We ran r2SCAN meta-GGA on ZnIn2GeN4 (I-42m) and found that its density is 6.57 g/cm³, its energy above competing phases is 47 meV/atom and its cohesive energy is 3.83 eV/atom.

When MgCd2Te3 (Cc) is calculated with r2SCAN meta-GGA, the density is 5.03 g/cm³, the energy above competing phases is 2 meV/atom and the cohesive energy is 2.51 eV/atom.

When ErTiSi (P4/nmm) is calculated with r2SCAN meta-GGA, the density is 6.70 g/cm³, the energy above competing phases is -34 meV/atom and the states at Fermi level is 0.41 per eV per atom.

We ran r2SCAN meta-GGA on NiCdIn4 (I4/mcm) and found that its density is 8.16 g/cm³, its cohesive energy is 2.61 eV/atom and its states at Fermi level is 0.40 per eV per atom.

We ran r2SCAN meta-GGA on Au8Sn3 (R-3c) and found that its density is 14.85 g/cm³, its energy above competing phases is 92 meV/atom, its cohesive energy is 3.32 eV/atom and its states at Fermi level is 0.33 per eV per atom.

When tetragonal Ga$_2$ZnSiN$_4$ (I$\bar{4}$2m) is calculated with r2SCAN meta-GGA, the density is 5.56 g/cm³, the energy above competing phases is 11 meV/atom and the cohesive energy is 4.67 eV/atom.

When Ta2NiRh5 (Pbam) is calculated with r2SCAN meta-GGA, the density is 13.80 g/cm³, the energy above competing phases is 6 meV/atom, the cohesive energy is 6.54 eV/atom and the states at Fermi level is 0.65 per eV per atom.

When ErIrO4 (P21/c) is calculated with r2SCAN meta-GGA, the density is 9.87 g/cm³ and the energy above competing phases is 11 meV/atom.

We ran r2SCAN+rVV10 on monoclinic Co(C$_5$H$_3$ON$_4$)(N$_3$)·H$_2$O (P2$_1$/c) and found that its density is 2.09 g/cm³, its energy above competing phases is 370 meV/atom and its cohesive energy is 4.75 eV/atom.

We ran r2SCAN meta-GGA on Ni3CoO6 (R-3) and found that its density is 6.22 g/cm³, its cohesive energy is 4.71 eV/atom and its states at Fermi level is 0.36 per eV per atom.

We ran r2SCAN meta-GGA on tetragonal ScNdSi (I4/mmm) and found that its density is 4.91 g/cm³, its energy above competing phases is -31 meV/atom and its states at Fermi level is 0.51 per eV per atom.

When ZnTe (ZnS type, F-43m) is measured, the cohesive energy is 109 kcal/mol (atomization enthalpy at 298 K, thermochemical cycle). When ZnTe (zincblende, F-43m) is measured, the density is 5.636 g/cm³. When hexagonal ZnTe (P6$_3$mc) is calculated with r2SCAN+rVV10, the density is 5.68 g/cm³, the energy above competing phases is 6 meV/atom and the cohesive energy is 2.60 eV/atom.